rev-vdW-DF2//r2SCAN+rVV10 gives the etch reaction 1/2 Cu2O(s) + Htfac(g) → Cu(tfac)(g) + 0.5 H2O(g) (tfac = trifluoroacetylacetonate) of crystalline Cu2O (Pn-3m) (remark: only r2SCAN+rVV10 has a lab check's verdict) a ΔE_rxn per atom removed (overall reaction) of 1.67 eV.

HSE06-D3(BJ)//r2SCAN+rVV10 predicts that the reaction Al* + 3 F* + Al(CH3)3(g) → Al vacancy + AlF2(CH3)(g) + AlF(CH3)2(g) at a top Al atom (originally bonded to 3 O and 3 F) on fluorinated α-phase Al2O3(0001) with 15.3 F per square nanometre (in-plane supercell area: 1.37 nm2) (remark: r2SCAN+rVV10 missed its lab check on which materials etch) has a ΔE_rxn per atom removed (overall reaction) of 4.19 eV.

HSE06-D3(BJ)//r2SCAN+rVV10 gives the reaction Zn* + 2 F* + 2 CF3COOH(g) → Zn vacancy + Zn(CF3COO)2(g) + 2 HF(g) at a top Zn atom (originally bonded to 4 F and 1 O) on fluorinated wz-ZnO(10-10), 11.9 F nm⁻² (in-plane supercell area: 1.34 nm2) (remark: r2SCAN+rVV10 missed its lab check on which materials etch; the surface is metastable, as it has a lower form) a ΔE_rxn per atom removed (overall reaction) of 2.11 eV.

r2SCAN+rVV10 predicts that the etch reaction SrF2(s) + 2 Hacac(g) → Sr(acac)2(g) + 2 HF(g) of bulk SrF2 (Fm-3m) has a ΔE_rxn per atom removed (overall reaction) of 3.65 eV.

HSE06-D3(BJ)//r2SCAN+rVV10 gives the reaction Ag* + Cl* + 2 PMe3(g) → Ag vacancy + AgCl(PMe3)2(g) at a top Ag atom (originally bonded to 4 Cl) on AgCl(100) (1.81 nm² cell) (remark: not checked against measurements; the whole slab distorted, so it may not be the real surface) a ΔE_rxn per atom removed (overall reaction) of 0.24 eV.

ωB97M-V//r2SCAN+rVV10 gives the etch reaction LiF(s) + CH3OH(g) → Li(OCH3)(g) + HF(g) of crystalline LiF (Fm-3m) (remark: only r2SCAN+rVV10 has a lab check's verdict) a ΔE_rxn per atom removed (overall reaction) of 3.66 eV.

ωB97M-V//r2SCAN+rVV10 predicts that the reaction Y* + 3 F* + Hhfac(g) → Y vacancy + YF2(hfac)(g) + HF(g) at a top Y atom (originally bonded to 3 O and 3 F) on surface-fluorinated bixbyite Y2O3(111) (F coverage: 3.1 atoms/nm²) (in-plane supercell area: 1.94 nm2) (remark: r2SCAN+rVV10 missed its lab check on which materials etch) has a ΔE_rxn per atom removed (overall reaction) of 8.17 eV.

ωB97M-V//r2SCAN+rVV10 gives the etch reaction MgF2(s) + 2 HCl(g) → MgCl2(g) + 2 HF(g) of crystalline MgF2 (P42/mnm) (remark: only r2SCAN+rVV10 has a lab check's verdict) a ΔE_rxn per atom removed (overall reaction) of 3.76 eV.